DFT results

a mean-field microkinetic model on rev-vdW-DF2 (worse than guessing on published processes) predicts that thermal ALD of Ir on Ir(111) from Ir(C2H4)2Cp, then chd (doses: 10 Pa for 2 s then 100 Pa for 10 s, with 5 s purges, chd: 1,3-cyclohexadiene) (remark: this model missed its lab check; the model has no sink for the precursor's carbon, so any that stays limits growth; no growth of Ir, with solid C favoured; that may be false, as this functional puts deposition too far uphill) has a net growth per cycle of iridium at a deposition temperature of 300 °C of 0.00 atoms/nm² and a net growth per cycle of iridium at a deposition temperature of 400 °C of 0.00 atoms/nm². a mean-field microkinetic model on RPBE//rev-vdW-DF2 (worse than guessing on published processes) predicts that ABC-type thermal ALD of IrSi (A = Ir(CH2CHCH2)3, B = SiCl4, C = H2) on Si-terminated IrSi(011) (cell axes b < a < c) (doses: 10 Pa for 2 s then 100 Pa for 10 s then 100 Pa for 10 s, with 5 s purges) (remark: this model missed its lab check; growth from the precursor alone may be false; the model has no sink for the precursor's carbon, so any that stays limits growth; no growth of IrSi; that may be false, as this functional puts deposition too far uphill) has a net growth per cycle of iridium at a deposition temperature of 400 °C of 0.00 atoms/nm² and a net growth per cycle of silicon at a deposition temperature of 400 °C of 0.00 atoms/nm².